Simulation summary

ωB97M-V with measured sublimation enthalpies predicts that the reaction Ir(C2H4)2Cp(g) + 23/2 H2(g) → Ir(s) + 9 CH4(g) (remark: this method missed its lab check) has a reaction enthalpy at 298 K of -9.79 eV. CCSD(T) with measured sublimation enthalpies predicts that the reaction 2 MoOF4(g) + 3/2 N2H4(g) → Mo(s) + MoO2F2(g) + 3/2 N2(g) + 6 HF(g) has a reaction enthalpy at 298 K of -1.64 eV. ωB97M(2) with measured sublimation enthalpies gives the reaction Rh(EtCp)(CO)2(g) + 37/2 O3(g) → Rh(s) + 7 CO2(g) + 2 CO(g) + 37/2 O2(g) + 9/2 H2O(g) (remark: the same calculation in ωB97M-V missed its lab check) a reaction enthalpy at 298 K of -73.12 eV. ωB97M(2) with measured sublimation enthalpies predicts that the reaction Ru(EtCp)(dmpd)(g) + 38 O3(g) → Ru(s) + 14 CO2(g) + 38 O2(g) + 10 H2O(g) (dmpd: 2,4-dimethylpentadienyl) (remark: the same calculation in ωB97M-V missed its lab check) has a reaction enthalpy at 298 K of -151.98 eV. ωB97M-V with measured sublimation enthalpies and rev-vdW-DF2's formation energy of the solid gives the reaction RhH(PF3)4(g) + AlI3(g) + H2(g) → RhAl(s) + 4 PF3(g) + 3 HI(g) (remark: this method missed its lab check) a reaction enthalpy at 298 K of 2.14 eV.